[LDA] (0 0 1)-oriented monoclinic Co3Se4 surface, 10.6 Å slab: density of electronic states g(E) within roughly 0.2 eV on either side of the Fermi level = 0.959 states/eV per atom, largest single-site spin moment (m_max) = 0.004 μ_B
[PBE] C15 Pt2Sr, substitutional Pd impurity at the Pt site (PdPt), site fraction 1/16: a = 7.883 Å, doped-site bond distance d_avg, averaged over the 6 nearest neighbours = 2.801 Å, relative change in mean atomic volume = 0.112 %